Compound	Case	Theory	Remark	per-cell infrared absorption intensity for light polarized normal to the surface [km/mol]
H-terminated Si(100)-(2×1) (one H per dimer atom)	band of the symmetric C-H stretch of CH3 bonded to Al (2 modes per cell) at the reacting site after the step Si-H* + AlMe3 → Si-AlMe2* + CH4, in-plane cell area of 1.2 nm²	GGA-PBEsol	not checked against measurements; the product may have lower forms	2.3
amorphous SiO2 with 4.1 OH/nm²	band of the bend of OH bonded to Si (mixed with the Si-O stretch of OH bonded to Si; the lower in wavenumber of 2 such; 2 modes per cell) at the reacting site before the step O-H* + O-HfCl3* → (O)2HfCl2* + HCl (earlier: HfCl4 binds at O-H and loses Cl as HCl), in-plane cell area of 1.5 nm²	rev-vdW-DF2	not checked against measurements; one small patch, and a learned potential made the glass	21